Within HSE06 + spin-orbit coupling, free holes in gunningite (ZnSO4·H2O) is found to have a Seebeck coefficient at 600 K (doping 1e+18 per cm³) of 750 μV/K, a Seebeck coefficient at 600 K (doping 1e+19 per cm³) of 552 μV/K, a Seebeck coefficient at 600 K (doping 1e+20 per cm³) of 356 μV/K and a Seebeck coefficient at 600 K (doping 1e+21 per cm³) of 175 μV/K. Free holes in W2MoTe4Se2 [P3m1, trigonal] was studied in HSE06 + spin-orbit coupling, where its Seebeck coefficient at 600 K (doping 1e+18 per cm³) equals 78 μV/K, its Seebeck coefficient at 600 K (doping 1e+19 per cm³) equals 267 μV/K, its Seebeck coefficient at 600 K (doping 1e+20 per cm³) equals 95 μV/K and its Seebeck coefficient at 600 K (doping 1e+21 per cm³) equals 54 μV/K. Conduction-band electrons in BiCuO2 [C2/m, monoclinic] was studied in r²SCAN + spin-orbit coupling (remark: The undoped crystal's own electrons and holes change the coefficient by 10 μV/K or more up to 10¹⁸ per cm³ at 900 K, and the second set's often at heavier doping and lower temperature too. Those values hang on the gap, and on giving electrons and holes the same relaxation time. r2SCAN usually makes a gap too narrow. HSE06 gives these bands a gap of 1.86 eV), where its Seebeck coefficient at 600 K (doping 1e+18 per cm³) equals -474 μV/K, its Seebeck coefficient at 600 K (doping 1e+19 per cm³) equals -280 μV/K and its Seebeck coefficient at 600 K (doping 1e+20 per cm³) equals -112 μV/K. Conduction-band electrons in LaMgSn2 [I-42m, tetragonal] was studied in HSE06 + spin-orbit coupling, where its Seebeck coefficient at 600 K (doping 1e+18 per cm³) equals 4 μV/K, its Seebeck coefficient at 600 K (doping 1e+19 per cm³) equals 3 μV/K, its Seebeck coefficient at 600 K (doping 1e+20 per cm³) equals 2 μV/K and its Seebeck coefficient at 600 K (doping 1e+21 per cm³) equals 1 μV/K. Within r²SCAN + spin-orbit coupling, free holes in AgSc(CO3)2 [C2/c, monoclinic] (remark: The holes are so heavy that they may hop rather than move in bands, which the calculation assumes) is found to have a Seebeck coefficient at 600 K (doping 1e+18 per cm³) of 829 μV/K, a Seebeck coefficient at 600 K (doping 1e+19 per cm³) of 630 μV/K, a Seebeck coefficient at 600 K (doping 1e+20 per cm³) of 432 μV/K and a Seebeck coefficient at 600 K (doping 1e+21 per cm³) of 231 μV/K. Within r²SCAN + spin-orbit coupling, conduction-band electrons in La4Ge3 [I-43d, cubic] (remark: The undoped crystal's own electrons and holes change the coefficient by 10 μV/K or more up to 10²⁰ per cm³ at 300 K, up to 10²⁰ at 600 K and up to 10²¹ at 900 K, and the second set's often at heavier doping and lower temperature too. Those values, of which some even have their sign reversed, hang on the overlap, and on giving electrons and holes the same relaxation time. r2SCAN can close a real gap. HSE06 gives these bands no gap) is found to have a Seebeck coefficient at 600 K (doping 1e+18 per cm³) of 37 μV/K, a Seebeck coefficient at 600 K (doping 1e+19 per cm³) of 25 μV/K, a Seebeck coefficient at 600 K (doping 1e+20 per cm³) of -70 μV/K and a Seebeck coefficient at 600 K (doping 1e+21 per cm³) of -121 μV/K. Free holes in Li4RhH5 [I4/mmm, tetragonal] was studied in r²SCAN + spin-orbit coupling (remark: The undoped crystal's own electrons and holes change the coefficient by 10 μV/K or more up to 10²¹ per cm³ at 300 K, up to 10²¹ at 600 K and up to 10²¹ at 900 K, and the second set's often at heavier doping and lower temperature too. Those values, of which some even have their sign reversed, hang on the overlap, and on giving electrons and holes the same relaxation time. r2SCAN can close a real gap), where its Seebeck coefficient at 600 K (doping 1e+18 per cm³) equals -1 μV/K, its Seebeck coefficient at 600 K (doping 1e+19 per cm³) equals -2 μV/K, its Seebeck coefficient at 600 K (doping 1e+20 per cm³) equals -2 μV/K and its Seebeck coefficient at 600 K (doping 1e+21 per cm³) equals -2 μV/K. Conduction-band electrons in AgBS2 [I-42d, tetragonal] was studied in HSE06 + spin-orbit coupling, where its Seebeck coefficient at 600 K (doping 1e+18 per cm³) equals -455 μV/K, its Seebeck coefficient at 600 K (doping 1e+19 per cm³) equals -261 μV/K and its Seebeck coefficient at 600 K (doping 1e+20 per cm³) equals -99 μV/K. Holes in PbSb2Te4 [R-3m] was studied in r²SCAN + spin-orbit coupling (remark: The undoped crystal's own electrons and holes change the coefficient by 10 μV/K or more up to 10¹⁸ per cm³ at 300 K, up to 10¹⁹ at 600 K and up to 10²⁰ at 900 K, and the second set's often at heavier doping and lower temperature too. Those values hang on the gap, and on giving electrons and holes the same relaxation time. r2SCAN usually makes a gap too narrow. HSE06 gives these bands a gap of 0.12 eV), where its Seebeck coefficient at 600 K (doping 1e+18 per cm³) equals 35 μV/K, its Seebeck coefficient at 600 K (doping 1e+19 per cm³) equals 202 μV/K, its Seebeck coefficient at 600 K (doping 1e+20 per cm³) equals 179 μV/K and its Seebeck coefficient at 600 K (doping 1e+21 per cm³) equals 66 μV/K. Holes in TbMoO4Cl [C2/m] was studied in HSE06, where its Seebeck coefficient at 600 K (doping 1e+18 per cm³) equals 747 μV/K, its Seebeck coefficient at 600 K (doping 1e+19 per cm³) equals 548 μV/K, its Seebeck coefficient at 600 K (doping 1e+20 per cm³) equals 349 μV/K and its Seebeck coefficient at 600 K (doping 1e+21 per cm³) equals 141 μV/K. Within r²SCAN + spin-orbit coupling, conduction-band electrons in YHfF7 [P2_1, monoclinic] is found to have a Seebeck coefficient at 600 K (doping 1e+18 per cm³) of -720 μV/K, a Seebeck coefficient at 600 K (doping 1e+19 per cm³) of -522 μV/K, a Seebeck coefficient at 600 K (doping 1e+20 per cm³) of -325 μV/K and a Seebeck coefficient at 600 K (doping 1e+21 per cm³) of -138 μV/K. Free holes in BaSrInNbO6 [F-43m, cubic] was studied in HSE06 + spin-orbit coupling, where its Seebeck coefficient at 600 K (doping 1e+18 per cm³) equals 817 μV/K, its Seebeck coefficient at 600 K (doping 1e+19 per cm³) equals 618 μV/K, its Seebeck coefficient at 600 K (doping 1e+20 per cm³) equals 420 μV/K and its Seebeck coefficient at 600 K (doping 1e+21 per cm³) equals 226 μV/K.